Simulation summary

Hg11La (I4_1/amd); DFT-r2SCAN; ρ_calc: 12.12 g/cc; energy above the convex hull of competing phases: 91 meV atom⁻¹; cohesive energy: 0.84 eV/atom; N(EF): 0.43 per eV per atom